Calculated properties

h-BN (space group P63/mmc), O on N's site next to Si on B's site, at the measured lattice, charge -1, spin 1/2, about C1 symmetry, nucleus: B with 3 N at 1.43 to 1.46 Å, 2.69 Å from the atom with the most spin
functional: DD-PBE0 on HSE06 geometries
remark: this charge is never the stable one
isotropic ¹¹B hyperfine coupling a: 12.1 MHz
axial ¹¹B hyperfine coupling b (A∥ = a + 2b): 0.95 MHz
quadrupole coupling eQVzz/h of ¹¹B: 3.73 MHz
net spin on the atom (in its Voronoi cell): 0.008 electrons

amorphous In-Ga-Zn oxide (In:Ga:Zn = 2:1:2), O atom (bonded to 2 In and 2 Ga; 3.70 Å from the defect) at an O vacancy holding one H (charge +1; as H on metal; the missing O was bonded to 2 In and 1 Ga; nearest metals In at 2.0 Å, Ga at 2.0 Å, In at 2.1 Å, Ga at 3.2 Å and Zn at 3.6 Å)
functional: HSE06 on r2SCAN geometries
remark: such values missed their lab check; a learned potential made the glass; includes a lasting rearrangement of the glass
quadrupole coupling C_Q of ¹⁷O: 3.92 MHz

Si(110), H-capped at every top Si atom, with I in place of 4.8 H per nm², periodic surface cell, 1.25 nm² in area
functional: RPBE//r2SCAN+rVV10
remark: r2SCAN+rVV10 missed its lab check on level shifts
shift of the vacuum level from the unmodified surface (against the potential deep in the slab): 0.46 eV

wurtzite AlN (space group #186), V_N-Ca_Al pair, μ_tot(q = +1) = 1 μB, μ_tot(q = 0) = 0 μB
functional: HISS
remark: such barriers missed their lab check, and real ones can be far lower
Marcus capture barrier (electron capture at charge +1): 1.69 eV
classical capture barrier from the configuration-coordinate curves (hole capture at charge 0): 0.26 eV
Marcus capture barrier (hole capture at charge 0): 0.16 eV

gas-phase TaH2Br3···BH3 adduct formed prior to ligand exchange to TaH3Br2 and BH2Br, singlet spin state
functional: ωB97X-D3(BJ)
B-Br distance (bond that the reaction forms): 3.64 Å
B-Br Mayer bond order (bond that the reaction forms): 0.00

HfSiO4 glass, reaction Hf-O + HBr → Hf-Br + H-O of one molecule with one Hf-O bond, at one 1.99 Å bond picked for a low transition state, with the attacked Hf bonded to 5 O, and the leaving O to 1 Si and 1 Hf at an angle of 109° to the bond, before the molecule comes
functional: r2SCAN+rVV10
remark: a learned potential made the glass
Bader charge of the attacked Hf: 2.59 e
Bader charge of the leaving O: -1.46 e

amorphous indium-zinc oxide (1:3 In:Zn), Zn atom (bonded to 5 O; to 4 O without the defect; 3.69 Å from the defect) at an O vacancy (charge 0; the missing O was bonded to 1 In and 3 Zn; nearest metals Zn at 1.5 Å, Zn at 1.5 Å, In at 2.1 Å, Zn at 2.5 Å and Zn at 3.0 Å)
functional: r²SCAN
remark: not checked against measurements; a learned potential made the glass; it may ionize in a larger cell; with the core hole its sign may differ
initial-state Zn 1s binding-energy shift (relative to its element's mean in the defect-free film): -0.09 eV
initial-state Zn 1s binding-energy shift (relative to the same atom without the defect): -0.08 eV

alpha-Al2O3, Ru_i, charge +1, spin 1/2, about Ci symmetry, nucleus: O with 4 Al at 1.86 to 2.06 Å and 1 Ru at 2.23 Å, 2.23 Å from the atom with the most spin, mean of 2 alike
functional: r2SCAN on HSE06 geometries
net spin on the atom (in its Voronoi cell): 0.107 electrons

Sn adatom on Au(111)
functional: r2SCAN+rVV10
distance to the nearest Au atom (at the easiest hop's saddle): 2.65 Å
height above the clean surface's outermost atom (at the easiest hop's saddle): 2.07 Å
Bader charge (at the easiest hop's saddle): 0.70 e
magnitude of its Hirshfeld spin moment (at the easiest hop's saddle): 0.00 μB

Hf(CH2)(CH3)Cp2 adsorbed on Hf/N-terminated HfN(100)
functional: rev-vdW-DF2
net Bader charge on the adsorbate: -0.70 e
work function change on adsorption (one adsorbate per 1.54 nm²): -0.13 eV
highest harmonic wavenumber of the adsorbate: 3160 cm-1

reaction Co(cyclo[C(CHCH3)CHCHCHCH])(EtCp)* → Co(EtCp)* + cyclo[C(CHCH3)CHCHCHCH]* on Si-terminated CoSi2(111) precovered with 16.1 Si per nm², slab area 1.49 × 10⁻¹⁴ cm² per cell
functional: rev-vdW-DF2
remark: DFT didn't follow the whole path
Co-C distance in the transition state (breaking bond): 2.05 Å
magnitude of the transition state's imaginary frequency (rigid slab): 77 cm-1
net Bader charge on the adsorbate in the transition state: -0.86 e
zero-point correction to the forward barrier: -0.13 eV

inward diffusion of O at the Al-terminated γ-TiAl(110) surface, indices of the four-atom cell, the most weakly bound atom of an adsorbed layer of 10.2 O atoms/nm² (7 per cell), with the others left on the surface, from its most stable site on the surface to that up to 2.15 Å deep
functional: rev-vdW-DF2
remark: not checked against measurements; the saddle leads to a state with another adatom moved
overall barrier (without zero-point energy): 0.92 eV
zero-point correction to the barrier: -0.03 eV
rate prefactor (300 °C): 8e+12 s⁻¹

Al(N(CH3)2)3 adsorbed on Al-terminated RuAl(100) precovered with 3.1 N(CH3)2 per nm², slab area 1.61 × 10⁻¹⁴ cm² per cell
functional: rev-vdW-DF2
remark: the layer rearranges into a higher form than its reference, and a lower one may exist; the search may have missed a lower arrangement of the layer
shortest bond from adsorbate Al to surface Ru: 2.65 Å
shortest bond from adsorbate Al to surface Al: 2.70 Å
shortest bond from adsorbate N to surface Al: 2.01 Å
longest Al-N bond length within the adsorbate: 2.01 Å
longest C-N bond length within the adsorbate: 1.47 Å

the reaction SiBr3Cl* → SiBr3* + Cl* on Mo/Si-terminated tetragonal MoSi2(110)
functional: RPBE//rev-vdW-DF2
remark: the barrier may be too low, as DFT didn't follow the whole path
activation barrier from the adsorbed reactant: 0.36 eV
energy of the transition state relative to the gas-phase reactant: -0.56 eV

Ga vacancy with added 2 H near the interface of SiO2 on the polar faces of GaN, Ga-face GaN(0001)/SiO2, interface no. 1, 3.3 Å on the GaN side
functional: HSE
remark: one site in one model; not checked against measurements
binding energy (positive if bound) relative to 2 separate atoms of interstitial H 4.8 Å into the GaN (Fermi level at mid-gap of GaN): 7.03 eV
binding energy (positive if bound) relative to 2 separate atoms of interstitial H 4.8 Å into the GaN (Fermi level at the CBM of GaN): 6.16 eV

single Mo adatom on the Ta(110) surface whose outermost layer is one-quarter Ge
functional: GGA-PBEsol
remark: not checked against measurements; the adatom is metastable, as it's lower once it enters or rearranges the surface; it may sink or react before it hops; the clean slab's structure differs between functionals; the added element's arrangement is assumed
barrier for exchange with a surface atom: 0.611 eV

amorphous InGaZnO4 with 6.9 OH groups/nm², Cl atom (in Cl3HOTa; bonded to Ta) of the adsorbed product of the step O-TaCl4* + H2O → O-TaCl3(OH)* + HCl (earlier: TaCl5 binds at O-H and loses Cl as HCl), θ = 0.86 nm⁻²
functional: HSE06 ΔSCF on r2SCAN+rVV10 geometries
remark: not checked against measurements; one small patch, and a learned potential made the glass; the surface is metastable, as it has a lower form; the product may have lower forms
core-level Cl 2p3/2 binding-energy shift (relative to Cl bonded to Ta in gaseous TaCl5, a mean over 5 such atoms): -1.88 eV

amorphous In-Zn oxide (In:Zn = 2:1), O atom (bonded to 3 In; 3.15 Å from the defect) at an O vacancy holding one H (charge -1; as H on metal; the missing O was bonded to 3 In; nearest metals In at 1.7 Å, In at 1.9 Å, In at 2.2 Å, In at 3.3 Å and In at 3.7 Å)
functional: r²SCAN
remark: such values missed their lab check; a learned potential made the glass; it may ionize in a larger cell; metals trap two of the electrons, and in HSE06 such forms are almost never as stable as charge +1
quadrupole coupling C_Q of ¹⁷O: 4.26 MHz
field-gradient asymmetry η: 0.60

Ga3AlP4 (space group #215), Ba_Al, atomically ordered alloy
functional: HSE
remark: not checked against measurements
transition level above valence band (+1/0): 0.39 eV
transition level below conduction band (+1/0): 1.90 eV
transition level above valence band (0/-1): 0.88 eV
transition level below conduction band (0/-1): 1.41 eV

PtAl2 (space group Fm-3m), Ga on Al's site
functional: optB86b-vdW on r2SCAN geometries
remark: not checked against measurements
solution energy (against bulk Ga and bulk Al): 0.48 eV

Ta2C (space group P-3m1), F migration by the interstitial mechanism, in the fastest direction, within the (001) plane, under 1 bar each of HF and H2, as if the solution stayed dilute and no compound formed
functional: r2SCAN+rVV10 + harmonic transition-state theory on rescaled r2SCAN geometries and vibrations
remark: not checked against measurements; one saddle of the network is mostly a move of host atoms, with an assumed prefactor
log10 of the permeability in atoms/(m s) (100 °C): -30.4
log10 of the permeability in atoms/(m s) (400 °C): -9.1
log10 of the permeability in atoms/(m s) (800 °C): 0.8

gaseous HOBr, name: hypobromous acid
functional: binary-encounter-Bethe (BEB) theory on G0W0 levels//ωB97X-D3(BJ)
remark: this method missed its lab check
peak total electron-impact ionization cross section: 6.04 Å²

amorphous Na2Si2O5, one triplet O2 molecule, at one cell's bottleneck, in a ring of 2 Na, 5 Si and 7 O atoms, centred 2.02 Å from the nearest atom of the undisturbed glass, closest contact O to O 2.37 Å
functional: r2SCAN+rVV10
remark: not checked against measurements; a learned potential made the glass; bonds of the glass change; the search can miss sites where the gas takes an electron or reacts; a lower path may be missing
barrier to permeation (highest point of the easiest path through the glass, relative to the free gas): 1.53 eV
barrier to diffusion (highest point of the easiest path through the glass, relative to the lowest site): 1.80 eV
zero-point correction to the barrier to permeation: 0.06 eV

amorphous In-Ga-Zn oxide (In:Ga:Zn = 1:4:1), O atom (bonded to 2 Ga and 1 Zn; to 1 In, 1 Ga and 2 Zn without the defect; 3.12 Å from the defect) at an O vacancy (charge +2; the missing O was bonded to 3 Ga; nearest metals Ga at 2.3 Å, Ga at 2.3 Å, Ga at 2.9 Å, Zn at 3.0 Å and Ga at 3.0 Å)
functional: r²SCAN
remark: not checked against measurements; a learned potential made the glass; includes a lasting rearrangement of the glass; without the cell's charged background, about 0.2 eV higher per unit of positive charge; with the core hole its sign may differ
initial-state O 1s binding-energy shift (relative to its element's mean in the defect-free film): 0.45 eV
initial-state O 1s binding-energy shift (relative to the same atom without the defect): 0.32 eV